Computed values

At the HSE06 level, 1T-silicon ditelluride [P-3m1] (remark: doubtful: it includes the strain energy of another functional's geometry) shows an E_f of 0.0 eV per atom. According to rVV10, C14H24Pb2 [C2/m] has an E_f of 0.0 eV per atom. At the HSE06 level, Hf2NaCl6 [P-31m] shows an E_f of -1.6 eV per atom. According to PBEsol, Ge2SnC2 [Ima2] has an E_f of 0.6 eV per atom. At the MS2 level, Y2In2Ge2N [I4/mmm] (remark: doubtful: it includes the strain energy of another functional's geometry) shows an E_f of -0.4 eV per atom. At the PBEsol level, ordered Co2Ge0.5Si0.5 [P4/mmm] shows an E_f of -0.1 eV per atom. According to r2SCAN, Sn2InAu4Sb [I4/mmm] has an E_f of -0.1 eV per atom. At the PBEsol level, NiFeP [P-62m] shows an E_f of -0.6 eV per atom. At the PBEsol level, C12H16Cl2CuN4O2 [P-1] (remark: doubtful: it includes the strain energy of another functional's geometry) shows an E_f of -0.2 eV per atom. At the PBEsol level, BiSn3Rh6Sr [P-6m2] shows an E_f of -0.4 eV per atom. At the HSE06 level, Al5P2AsSb2 [R3m] (R3m order with 21% unlike pairs) shows an E_f of -0.5 eV per atom. At the LDA level, Ta4SiC2P [P-6m2] (remark: doubtful: it includes the strain energy of another functional's geometry) shows an E_f of -0.7 eV per atom. According to r2SCAN, Hg3S2Se [R3m] has an E_f of -0.2 eV per atom. At the rev-vdW-DF2 level, NaLiSn4Cl10 [I422] (remark: doubtful: it includes the strain energy of another functional's geometry) shows an E_f of -1.3 eV per atom. At the MACE-MPA-0+D3(BJ) (machine-learned potential) level, AlLiMg2Se4 [I-42m] shows an E_f of -1.2 eV per atom. According to HSE06, WC-type zirconium monotelluride (remark: doubtful: it includes the strain energy of another functional's geometry) has an E_f of -1.1 eV per atom. According to r2SCAN-L, Sn4AuPt2 [R-3m] (remark: doubtful: it includes the strain energy of another functional's geometry) has an E_f of -0.4 eV per atom. At the r2SCAN+rVV10 level, Sb2AgTe4 [P3m1] shows an E_f of 0.1 eV per atom. At the PBEsol level, ordered HfGe0.5Si0.5O4 [P2/m] shows an E_f of -2.9 eV per atom. At the AM05 level, TaMg2N3 [C2/m] (remark: doubtful: it includes the strain energy of another functional's geometry) shows an E_f of -1.1 eV per atom. According to MS1, ordered TiVSi2As1.5P0.5 [I4mm] has an E_f of -0.5 eV per atom. According to PET-OMAD-S (machine-learned potential), AlAuS2 [I-42d] has an E_f of -0.6 eV per atom. At the N12 level, RuTl2Cl2Br4 [C2/m] (remark: doubtful: it includes the strain energy of another functional's geometry) shows an E_f of -0.6 eV per atom. At the r2SCAN level, Rb2Ge2Se5 [P2_1/c] shows an E_f of -0.8 eV per atom.